{"formula": "bare monoclinic HfO2 (-111) slab", "case": "band of the skeletal bend at N bonded to two C and Hf (mixed with the Hf-N stretch of N bonded to two C and Hf; rock of CH3 bonded to N; the higher in wavenumber of 2 such; one mode per cell) at the reacting site after the step SiMe2(NMe2)2 → SiMe2(NMe2)* + NMe2*, cell covering 1.3 square nanometres", "xc": "r2SCAN+rVV10", "remark": "not checked against measurements; the product may have lower forms", "infrared intensity (per cell, field normal to the surface) [km/mol]": 13}
{"formula": "gallium mononitride", "sg": "P63mc, No. 186", "case": "substitutional Li on the Ga site at a perfect basal ⟨a⟩ screw dislocation, Burgers vector 1/3⟨11-20⟩, line along ⟨11-20⟩, core structure: shuffle set, in the middle of a six-membered ring, one defect per 12.7 Å of line", "xc": "HSE06 on r2SCAN geometries", "remark": "not checked against measurements", "most stable charge state (at the core, Fermi level at mid-gap) [e]": -2, "most stable charge state (in the bulk, Fermi level at mid-gap) [e]": -2, "transition level above the bulk valence band (0/-1, at the core) [eV]": 0.86, "transition level above the bulk valence band (-1/-2, at the core) [eV]": 1.56, "transition level above the bulk valence band (0/-1, in the bulk) [eV]": 0.48, "transition level above the bulk valence band (-1/-2, in the bulk) [eV]": 1.14}
{"formula": "(0001)-oriented β-Si3N4 covered by NH2 and NH species at respective areal densities of 6.0 and 6.0 per nm²", "case": "etch step (*N)2(*NH)Si(SH) + HF(g) + H2O(g) → (*N)2SiF(SH) + *NH2 + H2O(g) (HF breaking the Si-N back bond (to *NH), with H2O as the proton's relay), computational cell spanning 1.50 nm² in the surface plane", "xc": "RPBE//r2SCAN+rVV10", "remark": "not checked against measurements; the path runs on past a lower adduct", "reaction energy (from the separated reactants to the separated products) [eV]": 1.78, "reaction energy (from the separated reactants to the adsorbed products, before desorption) [eV]": 1.63, "desorption energy of the gaseous product [eV]": 0.15}
{"formula": "anatase titanium(IV) oxide", "case": "Cr incorporated on the Ti sublattice, charge 0, spin 1, about C2v symmetry, nucleus: Ti with 6 O at 1.86 to 2.04 Å, 3.02 Å from the atom with the most spin, mean of 2 alike", "xc": "HSE06 hybrid DFT", "remark": "not checked against measurements", "quadrupole coupling eQVzz/h of ⁴⁷Ti [MHz]": 10.2, "field-gradient asymmetry η": 0.00}
{"formula": "the aqueous cleavage of the Si-N bond of Si(NH2)3-NH2 (a cluster model of silicon nitride) by F⁻", "case": "2 further explicit waters, etchant at 1 mol/L, associative path", "xc": "ωB97M-V/SMD//B3LYP-D4", "remark": "this method missed its lab check", "electronic energy of the reactant complex relative to the separated reactants [kJ/mol]": -33.3, "electronic energy of the first transition state relative to the separated reactants (Si-F forms) [kJ/mol]": 1.3, "electronic energy of the first intermediate relative to the separated reactants (adduct) [kJ/mol]": -23.4, "electronic energy of the second transition state relative to the separated reactants (H transfer) [kJ/mol]": -14.1, "electronic energy of the second intermediate relative to the separated reactants (adduct) [kJ/mol]": -31.7, "electronic energy of the third transition state relative to the separated reactants (Si-N breaks) [kJ/mol]": 1.6}
{"formula": "loss of one H atom from adsorbed Pt(CH3)2(CO)2 to the Pt(111) surface, leaving Pt(CH2)(CH3)(CO)2* and H*", "xc": "harmonic transition-state theory on RPBE//rev-vdW-DF2", "remark": "a bond is so stretched that an adsorbate may be little more than its pieces; a ligand is bound by another atom than usual", "log10 of the backward rate constant in s⁻¹ (300 °C, per site at unit coverages)": 2.5}
{"formula": "Mn diffusion along the Σ5 (001) twist grain boundary in fcc Cu", "xc": "r2SCAN meta-GGA", "remark": "this method missed its lab check; may depend on the cell's width", "segregation energy from its most stable site in bulk Cu (negative if bound) [eV]": -0.24}
{"formula": "amorphous In-Ga-Zn oxide (In:Ga:Zn = 1:2:1)", "case": "O atom (bonded to 2 Ga and 1 Zn; 3.34 Å from the defect) at an O vacancy (charge 0; the missing O was bonded to 2 In and 1 Ga; nearest metals Zn at 1.5 Å, Ga at 1.8 Å, In at 2.2 Å, In at 2.4 Å and In at 3.7 Å)", "xc": "r2SCAN meta-GGA", "remark": "such values missed their lab check; a learned potential made the glass", "quadrupole coupling C_Q of ¹⁷O [MHz]": 4.95, "field-gradient asymmetry η": 0.44}
{"formula": "interstitial O in amorphous In-Zn oxide (In:Zn = 1:1)", "case": "at a site where it rests at charge 0 as a peroxide ion, with O bonded to Zn at 1.96 Å, Zn at 2.09 Å, and O bonded to Zn at 2.06 Å, In at 2.13 Å", "xc": "HISS", "remark": "a learned potential made the glass; not checked against measurements, and a related check on crystals missed; one site in one model", "transition level below conduction band (0/-2) [eV]": 0.94, "transition level above valence band (0/-2) [eV]": 1.81}
{"formula": "(CH3)3CNH2 on NH-precovered Ir(111) (7.8 NH/nm²)", "case": "1.03 nm² of surface per periodic cell", "xc": "rev-vdW-DF2", "remark": "the layer has a lower arrangement that the search missed", "longest C-C bond length within the adsorbate [Å]": 1.54, "C-N bond length within the adsorbate [Å]": 1.49}
{"formula": "iridium(IV) oxide", "sg": "P42/mnm, No. 136", "case": "rutile-type, tension parallel to [110] (other stress components fully relaxed)", "xc": "r2SCAN meta-GGA", "transverse strain (perpendicular to the load and to [001], at 1% tensile strain) [%]": 0.0, "transverse strain (perpendicular to the load and to [001], at 2.5% tensile strain) [%]": -0.1, "transverse strain (perpendicular to the load and to [001], at 5% tensile strain) [%]": -0.1, "transverse strain (perpendicular to the load and to [001], at 7.5% tensile strain) [%]": -0.2, "transverse strain (perpendicular to the load and to [001], at 10% tensile strain) [%]": -0.2, "transverse strain (perpendicular to the load and to [001], at 12.5% tensile strain) [%]": -0.3}
{"formula": "H-capped Si(111) (one H per first-layer Si) functionalized with 2.6 Br per nm² by displacement of H", "case": "recoil ejection of SiBr from the surface, SiBr group with 3 Si–Si bonds to the solid and its Si at 2.25 Å below the outermost atom, launched as a whole with 18.73 eV along the outward normal, 1.15 nm² surface cell, T = 0 K, single trajectory", "xc": "r2SCAN molecular dynamics", "magnetic moment within the SiBr's atomic spheres (at 73.88 fs) [μB]": 0.18, "magnetic moment within the SiBr's atomic spheres (at 86.32 fs) [μB]": 0.18, "magnetic moment within the SiBr's atomic spheres (at 99.38 fs) [μB]": 0.14}
{"formula": "the reaction Mo(CH2CHCH2)Cp(CO)2* → Mo(CH2CCH2)Cp(CO)2* + H* on Mo(321) precovered with 6.6 CO per nm²", "case": "1.67 nm² cell", "xc": "RPBE//rev-vdW-DF2", "remark": "an adsorbate's ring lies on the surface, and has nearly left its metal; the barrier may be far too high, as the path may not begin at the reactant's lowest pose", "activation barrier from the adsorbed reactant [eV]": 0.84}
{"formula": "4H-carborundum", "case": "Au at an interstitial site, 4H polytype, charge state +1", "xc": "r2SCAN + T-matrix", "remark": "not checked against measurements; the defect's scattering is probably a little low; a charged defect's resonance can depend on the cell's size; rough, as a distortion around the defect is nearly unstable; its structure depends on the supercell's size", "lowest resonant phonon-scattering frequency (sharp or broad, from the scattering phase shifts) [THz]": 1.5}
{"formula": "bare NiAl(110) surface", "case": "Nb atom (bonded to 5 Cl, and to Ni of the surface) of intact adsorbed NbCl5, adsorbed at an areal density of 1.08/nm²", "xc": "r2SCAN+rVV10", "shortest bond length Nb-Cl [Å]": 2.34, "longest bond length Nb-Cl [Å]": 2.53, "bond length Nb-Ni (to the surface) [Å]": 2.47, "height above the adsorbate-free surface's top heavy atom [Å]": 2.3}
{"formula": "polar orthorhombic HfO2 (space group 29) with cation-site Sc at 6.25% and compensating O vacancies on 1.56% of the O sublattice", "case": "film orientation (111), biaxial strain -2%, one Hf30Sc2O63 SQS, switching path: uniform, via Pbcm, oxygen through the cation planes", "xc": "r2SCAN meta-GGA", "remark": "the same calculation in r2SCAN+rVV10 missed its lab check; real films switch at far lower fields", "intrinsic coercive field from the path's steepest slope (forward) [MV/cm]": 19.7, "intrinsic coercive field from the path's steepest slope (backward) [MV/cm]": 20.8}